{"compound": "intermetallic RhCu4Al5", "system": "film, in (110) orientation,, ~9 Å thick ({310} of the parent cubic lattice), outermost Cu replaced by Ni", "method": "AM05", "vacuum work function [eV]": 4.01}
{"compound": "W3Mo2Ge2Si8 (001)", "space_group": "C2/m", "system": "11.4 Å thick film", "method": "DFT (LDA)", "vacuum work function [eV]": 4.35}
{"compound": "Ge3Te4", "system": "film, in (001) orientation,, ~12 Å thick, outermost Te replaced by S", "method": "DFT-r2SCAN", "vacuum work function [eV]": 5.34}
{"compound": "intermetallic Pt2Cu (010)", "space_group": "Cmcm", "system": "11.5 Å thick film", "method": "DFT-PBEsol", "vacuum work function [eV]": 5.47}
{"compound": "intermetallic MoCo2 (10-10)", "space_group": "P6_3/mmc", "system": "8.0 Å thick film", "method": "DFT-PBEsol", "remark": "doubtful", "vacuum work function [eV]": 4.47}
{"compound": "intermetallic Cu4Zn4Al (100)", "space_group": "I4/mmm", "system": "7.8 Å thick film", "method": "DFT-HSE06", "vacuum work function [eV]": 4.07}
{"compound": "barium silver silicide BaAgSi", "space_group": "P2_13", "system": "(001) surface, 13.6 Å thick film", "method": "TASK", "vacuum work function [eV]": 2.91}
{"compound": "yttrium gallium telluride Y6GaTe5", "space_group": "C2/m", "system": "(010) surface, 19.2 Å thick film", "method": "r2SCAN+D3(BJ)-ATM", "vacuum work function [eV]": 2.88}
{"compound": "yttrium nickel phosphide YNi4P2", "space_group": "P4_2/mnm", "system": "(001) surface, 3.6 Å thick film", "method": "MVS", "vacuum work function [eV]": 4.09}
{"compound": "Ca3La4", "space_group": "I4/mmm", "system": "(101) surface, 7.4 Å film", "method": "DFT-HSE06", "vacuum work function [eV]": 2.83}
{"compound": "intermetallic TiCo3 (0001)", "space_group": "P6_3/mmc", "system": "6.2 Å thick film", "method": "DFT-PBEsol", "vacuum work function [eV]": 4.92}
{"compound": "Ti2CoNi2Si4", "space_group": "P3m1", "system": "(11-20) surface, 3.8 Å film", "method": "DFT-HSE06", "vacuum work function [eV]": 4.22}
{"compound": "intermetallic La3PdZn", "system": "film, in (110) orientation,, slab thickness of about 10 Å, surface indexed in the ordered cell", "method": "DFT-PBEsol", "vacuum work function [eV]": 2.92}
{"compound": "Zr3NbC2N2 (11-20)", "space_group": "P-6m2", "system": "6.3 Å thick film", "method": "DFT-HSE06", "vacuum work function [eV]": 3.50}
{"compound": "Sc8RuCu2", "space_group": "C2/m", "system": "(110) surface, 8.9 Å film", "method": "DFT-PBEsol", "vacuum work function [eV]": 3.20}
{"compound": "intermetallic PtPdNi2 (11-20)", "space_group": "R-3m", "system": "4.0 Å thick film", "method": "DFT-r2SCAN", "vacuum work function [eV]": 4.60}
{"compound": "intermetallic NbW2Mo3 (010)", "space_group": "Cmmm", "system": "9.5 Å thick film", "method": "DFT-PBEsol", "vacuum work function [eV]": 4.08}
{"compound": "intermetallic Rh3NiGa2 (110)", "space_group": "P4/mmm", "system": "6.3 Å thick film", "method": "DFT-r2SCAN", "vacuum work function [eV]": 4.79}
{"compound": "Ti4Nb3Pt2", "space_group": "P-3m1", "system": "(10-10) surface, 7.7 Å film", "method": "AM05", "vacuum work function [eV]": 3.39}
{"compound": "Hf4Se5Te3", "space_group": "Pm", "system": "free-standing 2D crystal, layer number N = 1", "method": "rVV10", "vacuum work function [eV]": 5.01}
{"compound": "intermetallic Sc2ZrIn (100)", "space_group": "I4/mmm", "system": "8.8 Å thick film", "method": "BEEF-vdW", "vacuum work function [eV]": 3.65}
{"compound": "intermetallic MgPdGa (10-10)", "space_group": "P-62m", "system": "14.9 Å thick film", "method": "vdW-DF-cx", "vacuum work function [eV]": 4.00}
{"compound": "intermetallic Ag3Sn (100)", "space_group": "I4/mmm", "system": "8.4 Å thick film", "method": "BLYP", "vacuum work function [eV]": 4.04}
{"compound": "TaMo6", "space_group": "R-3", "system": "(11-20) surface, 17.6 Å film", "method": "r2SCAN+SOC", "vacuum work function [eV]": 4.25}